Simulation summary

a calculation of effective masses (r2SCAN on HSE06's structure, without spin-orbit coupling) run on BaSrBiTaO6 (Pc) finished: mean hole mass in r2SCAN = 0.75 mₑ, density-of-states mass of the electrons = 1.25 mₑ, electron mass in the lightest direction = 0.70 mₑ, electron mass in the heaviest direction = 1.45 mₑ, electrons' distance to the next band at their edge = 0.33 eV, density-of-states mass of the holes = 1.18 mₑ
a calculation of effective masses (r2SCAN on HSE06's structure, without spin-orbit coupling) run on Cs2O (R-3m) finished: mean hole mass in r2SCAN = 4.55 mₑ, density-of-states mass of the electrons = 0.44 mₑ, electron mass in the lightest direction = 0.44 mₑ, electron mass in the heaviest direction = 0.50 mₑ, electrons' distance to the next band at their edge = 3.03 eV, density-of-states mass of the holes = 8.45 mₑ
a calculation of effective masses (r2SCAN on HSE06's structure, without spin-orbit coupling) run on ordered Mg0.75Zn0.25O (Pm-3m) finished: mean hole mass in r2SCAN = 0.92 mₑ, density-of-states mass of the electrons = 0.30 mₑ, electron mass in the lightest direction = 0.31 mₑ, electron mass in the heaviest direction = 0.31 mₑ, electrons' distance to the next band at their edge = 3.96 eV, density-of-states mass of the holes = 6.54 mₑ
DFT (r2SCAN) run on Ge2O3 (R-3) finished: mean hole mass in r2SCAN = 0.84 mₑ, density-of-states mass of the electrons = 5.30 mₑ, electron mass in the lightest direction = 1.19 mₑ, electron mass in the heaviest direction = 1.68 mₑ, electrons' distance to the next band at their edge = 0.67 eV, density-of-states mass of the holes = 0.84 mₑ
a calculation of effective masses (r2SCAN on HSE06's structure, without spin-orbit coupling) run on BiGeAsO6 (R3) finished: mean hole mass in r2SCAN = 2.19 mₑ, density-of-states mass of the electrons = 0.42 mₑ, electron mass in the lightest direction = 0.40 mₑ, electron mass in the heaviest direction = 0.45 mₑ, electrons' distance to the next band at their edge = 2.20 eV, density-of-states mass of the holes = 9.91 mₑ
a calculation of effective masses (r2SCAN on HSE06's structure, without spin-orbit coupling) run on LuAgS2 (I41/amd) finished: mean hole mass in r2SCAN = 0.63 mₑ, density-of-states mass of the electrons = 0.29 mₑ, electron mass in the lightest direction = 0.29 mₑ, electron mass in the heaviest direction = 0.31 mₑ, electrons' distance to the next band at their edge = 0.59 eV, density-of-states mass of the holes = 1.83 mₑ
a calculation of effective masses (r2SCAN on HSE06's structure, without spin-orbit coupling) run on cubic perovskite PbHfO3 finished: mean hole mass in r2SCAN = 1.40 mₑ, density-of-states mass of the electrons = 0.63 mₑ, electron mass in the lightest direction = 0.30 mₑ, electron mass in the heaviest direction = 0.30 mₑ, electrons' distance to the next band at their edge = 1.95 eV, density-of-states mass of the holes = 4.52 mₑ
a calculation of effective masses (r2SCAN on HSE06's structure, without spin-orbit coupling) run on Li2BeSbH (P3m1) finished: mean hole mass in r2SCAN = 0.34 mₑ, density-of-states mass of the electrons = 0.80 mₑ, electron mass in the lightest direction = 0.48 mₑ, electron mass in the heaviest direction = 0.57 mₑ, electrons' distance to the next band at their edge = 3.88 eV, density-of-states mass of the holes = 1.17 mₑ
a calculation of effective masses (r2SCAN on HSE06+D3's structure, without spin-orbit coupling) run on rock-salt SrS (Fm-3m) finished: mean hole mass in r2SCAN = 0.88 mₑ, density-of-states mass of the electrons = 1.01 mₑ, electron mass in the lightest direction = 0.41 mₑ, electron mass in the heaviest direction = 0.41 mₑ, electrons' distance to the next band at their edge = 4.34 eV, density-of-states mass of the holes = 2.01 mₑ
a calculation of effective masses (r2SCAN on HSE06's structure, without spin-orbit coupling) run on double perovskite Ba2InTaO6 finished: mean hole mass in r2SCAN = 2.13 mₑ, density-of-states mass of the electrons = 8.52 mₑ, electron mass in the lightest direction = 2.60 mₑ, electron mass in the heaviest direction = 2.60 mₑ, electrons' distance to the next band at their edge = 0.20 eV, density-of-states mass of the holes = 7.09 mₑ
DFT (r2SCAN) run on GeSiO3 (R-3) finished: mean hole mass in r2SCAN = 0.61 mₑ, density-of-states mass of the electrons = 3.85 mₑ, electron mass in the lightest direction = 0.88 mₑ, electron mass in the heaviest direction = 2.35 mₑ, electrons' distance to the next band at their edge = 1.24 eV, density-of-states mass of the holes = 0.59 mₑ
a calculation of effective masses (r2SCAN on HSE06's structure, without spin-orbit coupling) run on GaSiS (R-3m) finished: mean hole mass in r2SCAN = 0.48 mₑ, density-of-states mass of the electrons = 0.27 mₑ, electron mass in the lightest direction = 0.21 mₑ, electron mass in the heaviest direction = 0.49 mₑ, electrons' distance to the next band at their edge = 1.03 eV, density-of-states mass of the holes = 1.75 mₑ
a calculation of effective masses (r2SCAN on HSE06's structure, without spin-orbit coupling) run on Pb2InTaO6 (R3) finished: mean hole mass in r2SCAN = 1.76 mₑ, density-of-states mass of the electrons = 0.84 mₑ, electron mass in the lightest direction = 0.38 mₑ, electron mass in the heaviest direction = 0.41 mₑ, electrons' distance to the next band at their edge = 1.20 eV, density-of-states mass of the holes = 4.89 mₑ
a calculation of effective masses (r2SCAN on HSE06's structure, without spin-orbit coupling) run on SrCaO2 (R-3m) finished: mean hole mass in r2SCAN = 1.48 mₑ, density-of-states mass of the electrons = 1.27 mₑ, electron mass in the lightest direction = 0.54 mₑ, electron mass in the heaviest direction = 0.56 mₑ, electrons' distance to the next band at their edge = 3.48 eV, density-of-states mass of the holes = 2.76 mₑ
a calculation of effective masses (r2SCAN on HSE06's structure, without spin-orbit coupling) run on Ti2PoO6 (P-31m) finished: mean hole mass in r2SCAN = 0.50 mₑ, density-of-states mass of the electrons = 2.63 mₑ, electron mass in the lightest direction = 0.52 mₑ, electron mass in the heaviest direction = 1.14 mₑ, electrons' distance to the next band at their edge = 0.85 eV, density-of-states mass of the holes = 0.49 mₑ
a calculation of effective masses (r2SCAN on HSE06's structure, without spin-orbit coupling) run on ordered Mg0.5Zn0.5O (Pmc2_1) finished: mean hole mass in r2SCAN = 2.86 mₑ, density-of-states mass of the electrons = 0.30 mₑ, electron mass in the lightest direction = 0.30 mₑ, electron mass in the heaviest direction = 0.32 mₑ, electrons' distance to the next band at their edge = 4.09 eV, density-of-states mass of the holes = 5.94 mₑ
a calculation of effective masses (r2SCAN on HSE06's structure, without spin-orbit coupling) run on Ag4P2S7 (C2/c) finished: mean hole mass in r2SCAN = 1.44 mₑ, density-of-states mass of the electrons = 0.39 mₑ, electron mass in the lightest direction = 0.31 mₑ, electron mass in the heaviest direction = 0.46 mₑ, electrons' distance to the next band at their edge = 0.53 eV, density-of-states mass of the holes = 2.39 mₑ
a calculation of effective masses (r2SCAN on HSE06's structure, without spin-orbit coupling) run on MgSe (P6_3/mmc) finished: mean hole mass in r2SCAN = 0.46 mₑ, density-of-states mass of the electrons = 0.39 mₑ, electron mass in the lightest direction = 0.32 mₑ, electron mass in the heaviest direction = 0.49 mₑ, electrons' distance to the next band at their edge = 0.05 eV, density-of-states mass of the holes = 0.53 mₑ
a calculation of effective masses (r2SCAN on HSE06's structure, without spin-orbit coupling) run on MgHfN2 (R-3m) finished: mean hole mass in r2SCAN = 0.80 mₑ, density-of-states mass of the electrons = 0.98 mₑ, electron mass in the lightest direction = 0.36 mₑ, electron mass in the heaviest direction = 0.41 mₑ, electrons' distance to the next band at their edge = 5.00 eV, density-of-states mass of the holes = 1.66 mₑ
a calculation of effective masses (r2SCAN on HSE06's structure, without spin-orbit coupling) run on HgAl2O4 (Fd-3m) finished: mean hole mass in r2SCAN = 1.16 mₑ, density-of-states mass of the electrons = 0.26 mₑ, electron mass in the lightest direction = 0.27 mₑ, electron mass in the heaviest direction = 0.27 mₑ, electrons' distance to the next band at their edge = 3.04 eV, density-of-states mass of the holes = 5.35 mₑ
a calculation of effective masses (r2SCAN on HSE06's structure, without spin-orbit coupling) run on ZnInGaO4 (P2/m) finished: mean hole mass in r2SCAN = 2.30 mₑ, density-of-states mass of the electrons = 0.23 mₑ, electron mass in the lightest direction = 0.24 mₑ, electron mass in the heaviest direction = 0.24 mₑ, electrons' distance to the next band at their edge = 3.18 eV, density-of-states mass of the holes = 4.26 mₑ [experiment: ZnInGaO4 (amorphous): electron mass = 0.34 m_e]
a calculation of effective masses (r2SCAN on HSE06's structure, without spin-orbit coupling) run on Al2CTe (I-42d) finished: mean hole mass in r2SCAN = 0.77 mₑ, density-of-states mass of the electrons = 0.32 mₑ, electron mass in the lightest direction = 0.25 mₑ, electron mass in the heaviest direction = 0.54 mₑ, electrons' distance to the next band at their edge = 1.05 eV, density-of-states mass of the holes = 2.24 mₑ
a calculation of effective masses (r2SCAN on HSE06's structure, without spin-orbit coupling) run on ordered InGe0.5Si0.5O3 (P-31c) finished: mean hole mass in r2SCAN = 0.65 mₑ, density-of-states mass of the electrons = 0.32 mₑ, electron mass in the lightest direction = 0.23 mₑ, electron mass in the heaviest direction = 0.39 mₑ, electrons' distance to the next band at their edge = 1.67 eV, density-of-states mass of the holes = 1.17 mₑ
a calculation of effective masses (r2SCAN on HSE06's structure, without spin-orbit coupling) run on NaTlO2 (R-3m) finished: mean hole mass in r2SCAN = 2.70 mₑ, density-of-states mass of the electrons = 0.26 mₑ, electron mass in the lightest direction = 0.26 mₑ, electron mass in the heaviest direction = 0.30 mₑ, electrons' distance to the next band at their edge = 4.79 eV, density-of-states mass of the holes = 5.40 mₑ
a calculation of effective masses (r2SCAN on HSE06's structure, without spin-orbit coupling) run on Al2Se3 (Cc) finished: mean hole mass in r2SCAN = 1.41 mₑ, density-of-states mass of the electrons = 0.25 mₑ, electron mass in the lightest direction = 0.21 mₑ, electron mass in the heaviest direction = 0.29 mₑ, electrons' distance to the next band at their edge = 0.50 eV, density-of-states mass of the holes = 3.05 mₑ
a calculation of effective masses (r2SCAN on HSE06's structure, without spin-orbit coupling) run on HgTaO3 (C2/m) finished: mean hole mass in r2SCAN = 0.86 mₑ, density-of-states mass of the electrons = 1.97 mₑ, electron mass in the lightest direction = 0.21 mₑ, electron mass in the heaviest direction = 6.34 mₑ, electrons' distance to the next band at their edge = 1.48 eV, density-of-states mass of the holes = 1.58 mₑ
a calculation of effective masses (r2SCAN on HSE06's structure, without spin-orbit coupling) run on RbAcO2 (P6_3/mmc) finished: mean hole mass in r2SCAN = 2.97 mₑ, density-of-states mass of the electrons = 0.41 mₑ, electron mass in the lightest direction = 0.40 mₑ, electron mass in the heaviest direction = 0.46 mₑ, electrons' distance to the next band at their edge = 0.89 eV, density-of-states mass of the holes = 8.08 mₑ
a calculation of effective masses (r2SCAN on HSE06's structure, without spin-orbit coupling) run on CsLaO2 (P6_3/mmc) finished: mean hole mass in r2SCAN = 2.67 mₑ, density-of-states mass of the electrons = 1.31 mₑ, electron mass in the lightest direction = 0.50 mₑ, electron mass in the heaviest direction = 0.74 mₑ, electrons' distance to the next band at their edge = 0.70 eV, density-of-states mass of the holes = 4.19 mₑ
a calculation of effective masses (r2SCAN on HSE06's structure, without spin-orbit coupling) run on CaBePH (P3m1) finished: mean hole mass in r2SCAN = 0.47 mₑ, density-of-states mass of the electrons = 1.51 mₑ, electron mass in the lightest direction = 0.50 mₑ, electron mass in the heaviest direction = 0.70 mₑ, electrons' distance to the next band at their edge = 2.31 eV, density-of-states mass of the holes = 0.46 mₑ
a calculation of effective masses (r2SCAN on HSE06's structure, without spin-orbit coupling) run on K2Pb2Ge2O7 (P-3) finished: mean hole mass in r2SCAN = 3.66 mₑ, density-of-states mass of the electrons = 0.99 mₑ, electron mass in the lightest direction = 0.49 mₑ, electron mass in the heaviest direction = 1.10 mₑ, electrons' distance to the next band at their edge = 1.96 eV, density-of-states mass of the holes = 6.12 mₑ
a calculation of effective masses (r2SCAN on HSE06's structure, without spin-orbit coupling) run on AlSbO4 (I4_1md) finished: mean hole mass in r2SCAN = 1.48 mₑ, density-of-states mass of the electrons = 0.33 mₑ, electron mass in the lightest direction = 0.30 mₑ, electron mass in the heaviest direction = 0.36 mₑ, electrons' distance to the next band at their edge = 2.45 eV, density-of-states mass of the holes = 1.44 mₑ
a calculation of effective masses (r2SCAN on HSE06's structure, without spin-orbit coupling) run on PbTeO4 (C2/c) finished: mean hole mass in r2SCAN = 2.31 mₑ, density-of-states mass of the electrons = 1.69 mₑ, electron mass in the lightest direction = 0.86 mₑ, electron mass in the heaviest direction = 3.85 mₑ, electrons' distance to the next band at their edge = 2.08 eV, density-of-states mass of the holes = 4.21 mₑ